According to PBEsol, V11Co [Immm] ([001] axis strained uniaxially by -2.4%) has a density of states within about 0.4 eV of the Fermi level of 1.233 states/eV per atom, an energy relative to the unstrained cell of 2.173 meV/atom and a uniaxial stress, positive in tension of -2.917 GPa.